ZB GaAs, As-Si pair (As_{Ga}–Si_{Ga}), charge +1 / DFT (r2SCAN) / Bader charge of As (one atom 4.5 Å from the defect's centre) -0.56 e / Bader charge of Ga (one atom 4.5 Å from the defect's centre) 0.67 e / Bader charge of Ga (mean over 5 atoms 5.3 Å from the defect's centre) 0.67 e / Bader charge of Ga (one atom 6.0 Å from the defect's centre) 0.66 e